Computed values

Calculations on the reaction [CH2O]* + Mo(NtBu)2(NMe2)2 → NMe2* + [CH2O]Mo(NtBu)2(NMe2)* (Mo(NtBu)2(NMe2)2 = bis(tert-butylimido)bis(dimethylamido)molybdenum) at a full inhibitor layer of trimethoxy(propyl)silane (bound by Si(nPr)(OMe)3 → SiC5H13O2* + CH2O* + ½ H2; 2.0 per nm²), less one molecule per cell, on bare Mo(110) surface (surface cell area 1.54 nm², p = 10 Pa) with transition-state theory on rev-vdW-DF2//r2SCAN+rVV10 (remark: not checked against measurements; the product can fall back, so it assumes a further step that takes 1 s; with estimated vibrations) yield a log10 of the net rate per site in s⁻¹ at 150 °C, ignoring competing reactions of -8.5, a log10 of the net rate per site in s⁻¹ at 250 °C, ignoring competing reactions of -10.6 and a log10 of the net rate per site in s⁻¹ at 350 °C, ignoring competing reactions of -12.0. Calculations on the gas-phase reaction WOBr2 → WBr2 + O with rev-vdW-DF2//PBE0-D3(BJ) (remark: not checked against measurements; a ground state's spin is unsure) yield a reaction enthalpy at 298 K of 796.7 kJ/mol. Calculations on an O atom (bonded to 2 In and 3 Zn; to 2 In and 2 Zn without the defect; 3.58 Å from the defect) at interstitial H (charge -1; as a hydroxyl; nearest metals Ga at 2.4 Å, Ga at 2.4 Å, Zn at 2.5 Å, In at 3.1 Å and In at 3.2 Å) in a-InGaZnO4 model prepared by cooling at 3 K/ps with LAK on r2SCAN geometries (remark: such values missed their lab check; a learned potential made the glass; metals trap two of the electrons, and in HSE06 such forms are almost never as stable as charge +1; includes a lasting rearrangement of the glass; the sign means little, as η is near 1) yield a ¹⁷O QCC (C_Q) of -1.87 MHz. Calculations on HCHO on the bare p(2×2)-reconstructed Ge(100) surface with buckled dimers (adsorbed without dissociation, 0.78/nm²) with r2SCAN+rVV10 yield a Bader charge on the adsorbate (net, positive for electron loss) of -0.85 e and a vacuum-level change caused by the adsorbate of 0.07 eV. With transition-state theory on optB88-vdW//r2SCAN+rVV10, we obtain for the reaction MoCl5 → MoCl4* + Cl* at a full inhibitor layer of butyl(dimethylamino)dimethylsilane (bound by SiMe2(nBu)(NMe2) + H* → SiC6H15* + C2H7N; 2.7 per nm²), less one molecule per cell, on a-Al2O3 with a surface OH coverage of 7.2 per nm² (surface cell area 1.11 nm², p = 10 Pa) (remark: not checked against measurements; an unconfirmed saddle; one patch of a glass that a learned potential made; the reference layer relaxed to a lower form; the slab has a lower form; with estimated vibrations) a lg(k/s⁻¹) for the reaction starting from the adsorbed state, 400 °C of 3.1. Calculations on the gas-phase reaction CuO → Cu + O with a collision-limit estimate on PBE0-D3(BJ) with Lindemann falloff (remark: not checked against measurements) yield a log10 of the upper limit to the rate constant in s⁻¹ at 300 °C in 100 Pa of N2 of -17.4. Calculations on the gas-phase reaction Al(CH3CH(CH2)CH3)2(CH3) → AlH(CH3CH(CH2)CH3)(CH3) + CH3C(CH2)CH3 with ωB97M(2)//PBE0-D3(BJ) (remark: the same calculation in ωB97M-V missed its lab check) yield a reaction enthalpy at 298 K of 104.4 kJ/mol. Calculations on a native Ga interstitial (Ga_i) in beta-Ga2O3 (space group C2/m, no. 12) (charge +1, atom: Ga with 4 O at 1.95 to 2.04 Å and 1 Ga at 2.26 Å, part of the defect) with r²SCAN yield a QTAIM atomic charge of Ga in the ground state of 1.41 e. Calculations on the Nb + Tl system (two neutral atoms in free space) (lowest unrestricted SCF solution located) with scalar-relativistic r2SCAN yield a Nα − Nβ at R = 0.4 Å of 2, a Nα − Nβ at R = 0.6 Å of 2, a Nα − Nβ at R = 0.7 Å of 2, a Nα − Nβ at R = 0.8 Å of 2, a Nα − Nβ at R = 0.9 Å of 2 and a Nα − Nβ at R = 1 Å of 2. With r2SCAN+rVV10, we obtain for CH2/Cu(111), clean surface (adsorbed without dissociation, 1.14/nm²) a deformation energy of the surface of 0.07 eV, a distortion energy of the adsorbate, E_dist,ads of 0.38 eV, an adsorbate-slab interaction energy, excluding deformation energies of -3.69 eV, an adsorption energy contribution from nonlocal vdW correlation of -0.16 eV, a ΔZPE_ads of 0.12 eV and a highest normal-mode wavenumber of the adsorbate in the harmonic approximation of 3027 cm^-1. With GGA-PBEsol, we obtain for the Al adatom on Al3Nb(103) (D022 structure, Al-terminated) (ideal surface with the energetically preferred termination) (remark: not checked against measurements; uses lower magnetic states in which it wasn't relaxed; this ideal face wouldn't be stable in equilibrium) a ΔEf^eff vs. stoichiometric bulk at 300 °C of 0.10 eV. Calculations on the Cl interstitial (Cl_i) in cubic GaP (in the most stable geometry along its diffusion pathway) with GGA-PBEsol (remark: a rival form or path lies close; not checked against measurements) yield a minimum eigenvalue of the elastic dipole tensor P(q = +1), electron chemical potential at the VBM (positive for a defect that expands the host) of 6.7 eV, a middle principal elastic dipole moment at charge +1, Fermi level at VBM (sign convention: positive expands the crystal) of 7.0 eV and a largest principal value of the elastic dipole tensor in charge state +1 with the Fermi level at the VBM (positive for lattice expansion) of 23.4 eV. With r²SCAN, we obtain for P42/nmc tetragonal HfO2 containing 6.25% tin on the metal sites (in-plane lattice fixed to the polar phase's (001) plane at -2% biaxial strain, most stable orientation of this phase, one Hf30Sn2O64 special quasirandom structure) (remark: not checked against measurements; the tetragonal cell is distorted, and is tetragonal only on average) a calculated E_gap (counting any defect levels) of 4.96 eV. Calculations on the gas-phase reaction TeI2 + H2O → TeI(OH) + HI with transition-state theory on ωB97M-V//PBE0-D3(BJ) (remark: not checked against measurements; the barrier from the reactants' complex may be much higher) yield a log10 of the pseudo-first-order rate coefficient (s⁻¹) at 200 °C under 100 Pa of the co-reactant of -13.5, a log10 of the pseudo-first-order rate coefficient (s⁻¹) at 300 °C under 100 Pa of the co-reactant of -10.7 and a log10 of the pseudo-first-order rate coefficient (s⁻¹) at 400 °C under 100 Pa of the co-reactant of -8.7. Calculations on NbSnS2 (space group P63/mmc, no. 194) (structure optimized with r2SCAN) with LAK yield an a-axis ρ₀λ figure of merit in the constant-mean-free-path approximation of 16.3 ×10⁻¹⁶ Ω m², a (ρ₀λ)_c, constant mean free path of 74.6 ×10⁻¹⁶ Ω m² and a ρλ product (constant mean free path, from the direction-averaged conductivity) of 22.0 ×10⁻¹⁶ Ω m². With r²SCAN, we obtain for an O atom (bonded to 1 In, 1 Ga and 1 Zn at 1.91 to 2.26 Å) in amorphous mixed oxide of indium, gallium and zinc in the atomic proportions 3:1:2 (undefected host, quenched structure no. 5) (remark: such values missed their lab check; a learned potential made the glass) a ¹⁷O QCC (C_Q) of 3.46 MHz and an asymmetry parameter η of the electric field gradient tensor of 0.60. Calculations on the reaction O-H* + Ru(tmm)(CO)3 → O-Ru(CO)3(tmm·H)* (Ru(tmm)(CO)3 = tricarbonyl(trimethylenemethane)ruthenium) at a full inhibitor layer of butylphosphonic acid (bound by BuPO3H2 + OH* → PC4H10O3* + H2O; 3.3 per nm²), less one molecule per cell, on a-HfO2 with a surface OH coverage of 6.7 per nm² (supercell area of 1.19 nm²) with r2SCAN+rVV10 (remark: not checked against measurements; from a constrained structure, not a true saddle; one patch of a glass that a learned potential made; the true top may be higher) yield a ΔE‡ relative to the separated reactants of 0.40 eV, an activation barrier relative to the adsorbed state of 1.18 eV and a change in transition-state energy due to the inhibitor (inhibited − uninhibited, most favorable site on each) of 0.11 eV. Calculations on the aqueous conversion of C4H4O4 (singlet, protonated at carboxyl O ×2) to C4H4O4 (singlet, closed by a hydrogen bond from an acidic OH to another of its oxygens, protonated at carboxyl O ×2) (ligand, in any protonation state: maleate) with r2SCAN-D4/SMD//B3LYP-D4 with no outer waters (remark: not checked against measurements) yield a change in standard Gibbs free energy at 25 °C of -4.1 kJ/mol. With LAK on r2SCAN geometries, we obtain for a Zn atom (neighbours O at 1.89, 2.03 and 2.24 Å; nearest metal Zn at 2.93 Å; 1.79 Å from the defect) with the most spin in its sphere at an O vacancy (charge +1; the missing O was bonded to 3 In and 1 Zn; nearest metals Zn at 1.8 Å, In at 2.2 Å, In at 2.3 Å, In at 2.5 Å and In at 3.6 Å) in amorphous mixed oxide of indium, gallium and zinc in the atomic proportions 5:1:3 (remark: not checked against measurements; a learned potential made the glass; it may ionize in a larger cell; the isotropic part lacks core polarization; this form is never the stable one in HSE06) an isotropic ⁶⁷Zn hyperfine coupling constant of 401 MHz, a ⁶⁷Zn hyperfine principal value (smallest in magnitude) of 391 MHz, a principal ⁶⁷Zn hyperfine coupling constant of intermediate magnitude of 393 MHz and a largest-magnitude principal value of the ⁶⁷Zn hyperfine tensor of 419 MHz. Calculations on an N atom (in C9H24HfN3; bonded to 2 C and Hf; one of 3 alike) of the adsorbed product of the step N-H* + Hf(NEtMe)4 → N-Hf(NEtMe)3* + HNEtMe on Si(100)-(2×1) slab with one NH2 at the same end of every dimer in a row and one H at the opposite end (coverage 0.85 × 10¹⁴ cm⁻²) with r2SCAN on r2SCAN+rVV10 geometries (remark: the product may have lower forms) yield an atoms-in-molecules (AIM) charge on N in the ground state of -1.30 e, a final-state Bader charge of N, including the core-hole charge of -1.20 e, an adsorbate's uptake of Bader electrons in response to core ionisation (overstates the charge transfer) of 0.15 and a max–min spread in initial-state N 1s chemical shifts among like atoms of 0.27 eV. With transition-state theory on HSE06-D3(BJ)//r2SCAN+rVV10 with a ωB97M-V cluster correction, we obtain for the reaction SiCl3* + H* → SiCl2* + HCl(g) (elimination from an adsorbed fragment; the group's Cl leaves with the other site's H, and its Si atom bonds to that site) at neighbouring atoms of two dimers in one row (Ge-SiCl3 and Ge-H) on otherwise H-passivated Si(001)-2×1 surface (surface supercell of 2.36 nm²) (remark: not checked against measurements) a log10(k/s⁻¹) at 400 °C of -10.3, a log10(k/s⁻¹) at 600 °C of -4.7, a log10(k/s⁻¹) at 800 °C of -1.2 and a log10(k/s⁻¹) at 1000 °C of 1.2. With r2SCAN+rVV10, we obtain for one He atom in low-density amorphous SiO2 (lowest-energy site in one cell, centered 3.09 Å from the nearest atom of the pristine glass, shortest contact He–O 3.10 Å) (remark: not checked against measurements; the glass is a bond-switching model) an incorporation energy E_inc (free-gas reference, negative means bound) of -0.04 eV and an E_sol(with ZPE) − E_sol(without ZPE) of 0.01 eV. With r2SCAN + spin-orbit coupling, we obtain for NaCl-type LaSe (structure optimized with r2SCAN) (remark: without dispersion, so weakly bound layers or chains may lie too far apart) a ballistic conductance per unit area across the (001) plane of 0.585 ×10¹⁵ S/m², a ballistic conductance per unit area across the (110) plane of 0.613 ×10¹⁵ S/m² and a ballistic conductance per unit area across the (111) plane of 0.624 ×10¹⁵ S/m². With LDA on rescaled PBEsol geometries, we obtain for the close-packed steps (A and B in turn) on the (0001) surface of Ti (space group P63/mmc) (unreconstructed, one layer high, from the vicinal (01-19) surface with terraces 11.3 Å wide, mean of two alternating steps) (remark: the same calculation in r2SCAN+rVV10 missed its lab check) a step energy per repeat unit along the edge of 249 meV and a step line energy of 86.9 meV/Å.